DFT results

According to HSE06 hybrid DFT, the (10-10) surface of BCl$_{12}$Sc$_7$ (space group R3, rhombohedral) (terminated by Cl over Cl, Cl, Sc (out of ScCl), Cl, Sc, Cl, ScCl and ScB, from the bulk band edges) has an ionization potential of 4.35 eV.
According to HSE06 hybrid DFT, the (010) surface of AgGaO$_2$ (space group Pna2$_1$, orthorhombic) (terminated by O over AgGa, from the bulk band edges) has an ionization potential of 7.46 eV.
According to r²SCAN+rVV10, the (001) surface of Ba$_2$HgS$_3$ (space group Pnma, orthorhombic) (terminated by Ba over S, from the bulk band edges) has an ionization potential of 4.43 eV.
At the HSE06 hybrid DFT level, the (11-20) surface of CdInSbTe (space group R3m, rhombohedral) (terminated by CdInSbTe over CdInSbTe, from the bulk band edges) shows an ionization potential of 5.16 eV.
According to HSE06 hybrid DFT, the (101) surface of Ta2Co2AlSb (space group I-42d) (ending in TaSb over Co and TaAl, from the bulk band edges) has an ionization potential of 4.79 eV.
According to r2SCAN meta-GGA, the (001) surface of GdNaO$_2$ (space group I4$_1$/amd, tetragonal) (terminated by O over NaGd, from the bulk band edges) has an ionization potential of 4.55 eV.
According to HSE06 hybrid DFT, the (101) surface of F$_4$KSm (space group Pnma, orthorhombic) (terminated by F over a half-occupied layer of F, K, a half-occupied layer of F and Sm, from the bulk band edges) (remark: 4f levels left out) has an ionization potential of 9.31 eV.
According to r2SCAN meta-GGA, the (100) surface of Sr2C3 (space group Fdd2) (ending in SrC over C, from the bulk band edges) has an ionization potential of 2.43 eV.